Crystal	Space group	Functional	Mean atomic volume [Å^3/atom]
monoclinic CaYS₂	C2/m	r2SCAN	21.9
orthorhombic CaMg₅Cu₂	Immm	LDA	20.3